DFT results

compound, symmetry, case, theory, remark, result
ordered Cd0.25Zn0.75O, P-4m2, -, MACE-MPA-0 (machine-learned potential), -, enthalpy of formation -1.45 eV per atom
InK5O4, P2/m, -, hybrid DFT (HSE06), -, theoretical bandgap energy 0.66 eV
fluorite calcium difluoride, -, +3.38% shear deformation between [110] and [001], DFT (r2SCAN), -, average nearest-neighbor distance 2.329 Å; shortest center-to-vertex distance in the F coordination polyhedron 2.329 Å; maximum first-shell bond length around fluorine 2.383 Å
TlCdRhCl6, P312, -1% biaxial strain in the (10-10) plane, DFT (r2SCAN), -, V/N 28.2 Å^3/atom
CaIrAg, Imma, -, vdW-DF-cx, doubtful: it includes the strain energy of another functional's geometry, enthalpy of formation -0.25 eV per atom
FeVSb, P63/mmc, under uniaxial strain of +1.5% in the [1-100] direction, DFT (PBEsol), -, unit cell dimension a 4.377 Å; length of lattice vector c 5.187 Å; ρ 8.928 g/cc; average nearest-neighbor distance 2.536 Å; shortest center-to-vertex distance in the Sb coordination polyhedron 2.507 Å; maximum first-shell bond length around antimony 2.845 Å
Al2GaP2As, P3m1, -, PBEsol on HSE06 bands+SOC, -, "μn (directional avg., T = 300 K) 405.2 cm² V⁻¹ s⁻¹; ab-plane electron mobility μe at T = 300 K 404.1 cm² V⁻¹ s⁻¹; electron mobility along the c axis at 300 K 407.5 cm² V⁻¹ s⁻¹; hole mobility at 300 K averaged over x, y and z 203.1 cm² V⁻¹ s⁻¹; hole mobility perpendicular to the c axis at 300 K 278.6 cm² V⁻¹ s⁻¹; 300 K hole mobility along the crystallographic c axis 51.91 cm² V⁻¹ s⁻¹"
InVAsF6, P3, fixed VInSbF6 cell, N12-SX, -, magnetization M 0.33 Bohr magnetons per atom